formula, space group, case, functional, substitution energy E_sub [eV]
InPt2MgBa, "I-4m2, No. 119", "Ge_In center, 1 in 5", r2SCAN+SOC, 0.1
Ni3Sb2As2, "P2_1/c, No. 14", "Ag_Ni center (8-fold site), 1 in 12", PET-OMat-S (machine-learned potential), 1.5